Computed values

We ran PBEsol on ThTlInF6 [P-6] (-1.5% biaxial strain in the (0001) plane) and found that its strain energy per atom is 2.372 meV per atom and its mean in-plane stress σ_∥ (positive = tensile) is -1.514 GPa.

When ordered Nb0.5Ta0.5Mo2 [Cmmm] (+4.5% [100]/[001] shear strain) is calculated with PET-OMat-S (machine-learned potential), the strain energy per atom is 12.62 meV per atom and the σ_shear is 5.462 GPa.